First-principles data

With r2SCAN, we obtain for a Zn atom (bonded to 5 O; to 4 O without the defect; 3.75 Å from the defect) at an O vacancy holding one H (charge -1; as H on metal; the missing O was bonded to 1 In and 3 Zn; nearest metals Zn at 1.7 Å, Zn at 1.9 Å, Zn at 2.6 Å, In at 3.1 Å and Ga at 3.3 Å) in amorphous InGaZnO4 (remark: not checked against measurements; a learned potential made the glass; metals trap two of the electrons, and in HSE06 such forms are almost never as stable as charge +1; without the cell's charged background, about 0.2 eV higher per unit of positive charge; with the core hole its sign may differ) a Zn 1s BE shift (initial state only) vs. mean Zn BE of the defect-free film of -0.07 eV and a change in the atom's initial-state Zn 1s binding energy on introducing the defect of -0.14 eV.